First-principles data

amorphous InGaZnO4 (cooled at 270 K/ps), Ga atom (neighbours O at 1.84, 1.90 and 1.92 Å; H at 1.61 Å; nearest metal Zn at 3.08 Å; 1.62 Å from the defect) at an O vacancy holding two H (charge 0; as two H on metals; the missing O was bonded to 2 Ga and 1 Zn; nearest metals Zn at 1.8 Å, Ga at 2.0 Å, Ga at 2.2 Å, In at 3.6 Å and Zn at 3.7 Å)
functional: DFT-r2SCAN
remark: such values missed their lab check; a learned potential made the glass; includes a lasting rearrangement of the glass
C_Q (e²qQ/h) of ⁷¹Ga: 34.2 MHz
asymmetry parameter η of the electric field gradient tensor: 0.11